DFT results

| formula | space group | method | ordinary-ray index of refraction at a wavelength of 589 nm | real part of the refractive index for E ∥ c at 589 nm |
|---|---|---|---|---|
| NbPaSrO₆ | P-31c | r2SCAN shifted to the HSE06 gap | 2.10 | 1.89 |